{"formula": "BiCaS2Cl", "sg": "C2/m", "xc": "HSE06", "calculated E_gap [eV]": 2.77}
{"formula": "Na2GeN2", "sg": "I4/mmm", "xc": "PBEsol", "remark": "doubtful", "static k value": 8.5}
{"formula": "Li2MgI4", "sg": "C2/m", "xc": "HSE06", "ΔH_f [eV/atom]": -1.33}
{"formula": "GeC", "sg": "R-3m", "case": "-0.5% biaxial strain in the (0001) plane", "xc": "PBEsol", "lowest zone-center optical phonon frequency (negative if imaginary) [1/cm]": 130.8, "mean κ_lat (T = 300 K) [W m⁻¹ K⁻¹]": 147.8, "κ_L perpendicular to c at 300 K [W m⁻¹ K⁻¹]": 157.1, "lattice contribution to the c-axis thermal conductivity at 300 K [W m⁻¹ K⁻¹]": 129.2, "κ_l,avg (300 K, no isotope scattering) [W m⁻¹ K⁻¹]": 224.1}
{"formula": "Mo2C", "sg": "P-3m1", "xc": "OFR2", "density of states within about 0.2 eV of the Fermi energy [states/eV per atom]": 0.497, "average band velocity magnitude at E_F [10⁵ m/s]": 6.125}
{"formula": "Hf3TiN", "sg": "Pm-3m", "xc": "r2SCAN", "density of states within about 0.2 eV of the Fermi energy [states/eV per atom]": 0.943}
{"formula": "ordered AlP0.5As0.5", "sg": "P-4m2", "case": "+2.4% uniaxial strain along [001]", "xc": "optPBE-vdW", "atomic volume [Å^3/atom]": 22.5}
{"formula": "Sn2CsF5", "sg": "I4/mmm", "xc": "WC", "atomic volume [Å^3/atom]": 18.2}
{"formula": "BiInO2", "sg": "P6_3/mmc", "case": "-3.6% biaxial strain in the (11-20) plane, other dimensions held", "xc": "PBEsol", "lowest zone-center optical phonon frequency (negative if imaginary) [1/cm]": 16.33}
{"formula": "VNbLu2O8", "sg": "I-4", "xc": "BEEF-vdW", "atomic volume [Å^3/atom]": 12.2}
{"formula": "K2TeBr3Cl3", "sg": "Cm", "xc": "PBEsol", "remark": "without LO-TO splitting", "ω_max(Γ) [1/cm]": 257}
{"formula": "Mg5O2Te3", "sg": "I-4m2", "xc": "MACE-MPA-0 (machine-learned potential)", "atomic volume [Å^3/atom]": 22.9}